Calculated properties

When planar-constrained hexagonal h-Al0.83Sc0.17N with 16.7% of the cations replaced by Gd (zero external stress, random alloy modelled by one Al32Sc8Gd8N48 SQS) is calculated with r²SCAN (remark: not checked against measurements), the a is 3.483 angstrom and the c-axis lattice constant is 4.476 angstrom.

When Gd,Ce-codoped polar orthorhombic (Pca2_1) ZrO2 with Gd on 6.25% and Ce on 3.12% of the cation sites and compensating vacancies on 1.56% of the O sites (zero external stress, random alloy modelled by one Zr29Gd2CeO63 SQS) is calculated with r²SCAN (remark: not checked against measurements), the a is 5.306 angstrom, the b-axis lattice parameter is 5.106 angstrom and the c-axis lattice constant is 5.142 angstrom.

When rocksalt-structured GaN with substitutional Sc at a cation fraction of 50% (zero external stress, random alloy modelled by one Ga24Sc24N48 SQS) is calculated with r²SCAN, the a is 4.372 angstrom.

When Ruddlesden-Popper Sr5Ti4O13 (stress-free, space group Ccc2, the ideal Ruddlesden-Popper cell's axes a ≤ b) is calculated with PBEsol, the lattice constant a is 3.886 angstrom, the unit cell parameter b is 3.886 angstrom, the c lattice parameter is 35.825 angstrom and the volume per formula unit is 270.47 Å³.

When rs-Al0.75Sc0.25N with 18.8% Ge and 6.25% charge-compensating vacancies on the cation sites (zero external stress, random alloy modelled by one Al24Sc12Ge9N48 SQS) is calculated with r²SCAN (remark: not checked against measurements), the a is 4.211 angstrom.

We ran r²SCAN+rVV10 on polar orthorhombic (Pca21) HfO2 with Gd on 6.25% of the cation sites and compensating vacancies on 1.56% of the O sites (film orientation (001), 0% biaxial strain, Hf30Gd2O63 simulation cell, one quasi-random structure) (remark: not checked against measurements) and found that its a is 5.251 angstrom, its b-axis lattice parameter is 5.036 angstrom and its c-axis lattice constant is 5.077 angstrom.

We ran LDA on B3-type AlN with Sb at 16.7% cation-site occupancy (zero external stress, random alloy modelled by one Al40Sb8N48 SQS) (remark: not checked against measurements) and found that its a is 4.466 angstrom.

We ran r²SCAN on Be-Hf co-doped wurtzite GaN with 12.5% Be and 12.5% Hf on the cation sites (zero external stress, random alloy modelled by one Ga36Be6Hf6N48 SQS) (remark: not checked against measurements) and found that its a is 3.202 angstrom and its c-axis lattice constant is 5.115 angstrom.

We ran PBEsol on wurtzite GaN doped with 33.3% Yb on the cation sites (zero external stress, random alloy modelled by one Ga32Yb16N48 SQS) (remark: not checked against measurements) and found that its a is 3.372 angstrom and its c-axis lattice constant is 5.270 angstrom.

We ran LDA on planar-constrained hexagonal h-Al0.75Sc0.25N with 8.33% of the cations replaced by La (zero external stress, random alloy modelled by one Al32Sc12La4N48 SQS) (remark: not checked against measurements) and found that its a is 3.469 angstrom and its c-axis lattice constant is 4.308 angstrom.

We ran r²SCAN+rVV10 on zinc blende AlN co-doped with 8.33% Ca and 8.33% Zr on the cation sites (zero external stress, random alloy modelled by one Al40Ca4Zr4N48 SQS) (remark: not checked against measurements) and found that its a is 4.484 angstrom.

We ran PBEsol on Sc/Nb-substituted CaTiO3 in the perovskite structure (1 Ti-site Sc and 1 Ti-site Nb per 8 f.u.) (minimum-energy configuration among those sampled, fully optimized, P1 symmetry, a ≤ b ≤ c in pseudocubic notation) (remark: not checked against measurements) and found that its lattice constant a is 3.824 angstrom, its unit cell parameter b is 3.839 angstrom, its c lattice parameter is 3.847 angstrom, its volume per formula unit is 56.45 Å³, its ⟨B–X–B⟩ angle (B = octahedral cation, X = bridging anion) is 152.0 degrees and its greatest deviation of any interaxial angle from 90° is 1.4 degrees.